DFT results

Crystal  Symmetry  Case  Functional  Remark  Result
Zr2Pd2AlSb (110) surface  I-42d, tetragonal  11.0 Å thin film  GGA-PBEsol  -  calculated electronic band gap 0.00 eV
ZnMoO4  P2/c  Ag substituting for Zn, 1 in 4  PBE0-1/3  -  total spin magnetic moment of the cell 1 μB; largest on-site spin moment 0.593 μB
Sc5Sb3S  P-31m, trigonal  phosphorus-on-sulfur substitution, 1 out of 6  PET-OMat-S (machine-learned potential)  -  substitutional energy 0.93 eV
Mg3AlB8  P6/mmm, hexagonal  neutral aluminum monovacancy, 48-atom supercell, referenced to the pure elements  mBEEF  -  ΔEf 2.05 eV
ordered Hg0.75Zn0.25Te (11-20) surface  R3m, rhombohedral  11.3 Å thin film  r²SCAN  -  average nearest-neighbor distance ⟨dNN⟩ 2.732 Å; distance between the top and bottom atomic planes of the slab 9.798 Å; minimum distance between any two atoms 2.593 Å
PtAu15  P-6m2, hexagonal  zinc-on-gold substitution (site 2 of 5), 6.67% Zn doping  WC  -  average DOS within approximately ±0.4 eV of the Fermi level 0.323 states/eV per atom
CaLaPTe  R3m, rhombohedral  -  SevenNet-0 (machine-learned potential)  -  bulk modulus B0 52 GPa
MgGa2Al2 (100) surface  I4/mmm, tetragonal  8.2 Å thin film  rMS-RPBEl  doubtful: it includes the strain energy of another functional's geometry  surface energy γ 0.79 J/m^2
PdNiGe  P31m, trigonal  tin-on-germanium substitution (next to 6 Ni and 3 Pd), 1 out of 9  MS1  doubtful: it includes the strain energy of another functional's geometry  substitutional energy 1.05 eV
MgCd2S3 (100) surface  Cmc21, orthorhombic  6.1 Å thin film  HSE  -  ionization energy 6.84 eV
PdCuAl2  P4/mmm  neutral Cu-on-Al antisite, 32-atom cell  HSE  -  average DOS within approximately ±0.4 eV of the Fermi level 0.181 states/eV per atom
Hf10Ge7  P-31m, trigonal  neutral germanium monovacancy (12-fold site), Ge-rich case, periodic cell with 34 atoms  r²SCAN  -  ΔEf 4.11 eV
Be2Zr (11-20) surface  P6/mmm, hexagonal  9.5 Å thin film  GGA-PBEsol  -  E_vac − EF 4.00 eV
MnFe2Al  Fm-3m  Zn substituting for Mn, 1 in 8  GGA-PBEsol  not the ground state  average DOS within approximately ±0.4 eV of the Fermi level 1.111 states/eV per atom; largest on-site spin moment 2.151 μB
NbMo11Al4  I-42m, tetragonal  neutral niobium-on-aluminum antisite, 32-atom supercell, referenced to the pure elements  HSE  doubtful: it includes the strain energy of another functional's geometry  ΔEf 1.58 eV
BaPdZnSb2 (110) surface  P4/nmm, tetragonal  7.1 Å thin film  HSE03+SOC  doubtful: it includes the strain energy of another functional's geometry  surface energy γ 0.60 J/m^2